Calculated properties

According to MEAM (force field), MnFe4Co3 (Pmm2) has a wavenumber of the lowest-lying optical phonon at the Brillouin zone centre (negative if imaginary) of 87.24 cm^-1.
According to DFT-PBEsol, MnFe8Pt3 (Pmmm) (remark: not the ground state) has a wavenumber of the lowest-lying optical phonon at the Brillouin zone centre (negative if imaginary) of 68.00 cm^-1.
At the PET-OMat-S (machine-learned potential) level, N2 Ta1 Ti2 V1 (P4mm) shows a wavenumber of the lowest-lying optical phonon at the Brillouin zone centre (negative if imaginary) of 124.0 cm^-1.
At the DFT-r2SCAN level, α-NbO2 (I41/a) (at 3 GPa) shows a wavenumber of the lowest-lying optical phonon at the Brillouin zone centre (negative if imaginary) of 69.53 cm^-1.
At the MACE-MPA-0 (machine-learned potential) level, Al4Te3Se3 (Cm) shows a wavenumber of the lowest-lying optical phonon at the Brillouin zone centre (negative if imaginary) of 41.33 cm^-1.
According to SevenNet-0 (machine-learned potential), TiRuPtAl (I-4m2) (remark: doubtful: it relaxed to a cell whose proportions differ from the given one's by over 8%) has a wavenumber of the lowest-lying optical phonon at the Brillouin zone centre (negative if imaginary) of 24.64 cm^-1.
According to r²SCAN+D3(BJ), C20H10N2 (P-1) (at 2 GPa) has a wavenumber of the lowest-lying optical phonon at the Brillouin zone centre (negative if imaginary) of 53.42 cm^-1.
According to PET-MAD-S 1.6 (machine-learned potential), Au1 Cd1 Y2 (Fm-3m) has a wavenumber of the lowest-lying optical phonon at the Brillouin zone centre (negative if imaginary) of 44.12 cm^-1.